Calculated properties

r²SCAN run on Mg5Ni6Si in Immm, orthorhombic finished: plasma frequency = 5.26 eV, rms band velocity at the Fermi level = 5.00 ×10⁵ m/s, resistivity–mean free path product (ρλ) = 9.33 ×10⁻¹⁶ Ω m², lowest free-carrier plasma energy = 5.01 eV, largest principal plasma frequency = 5.56 eV, ρλ along the most favorable axis = 8.40 ×10⁻¹⁶ Ω m²
r²SCAN+rVV10 run on Br25NaTc12 in P-1, triclinic finished: electron band mass = 4.10 m0